Mg2ZnIn (Fm-3m) / DFT (r2SCAN) / net magnetic moment: 0.00 μB/atom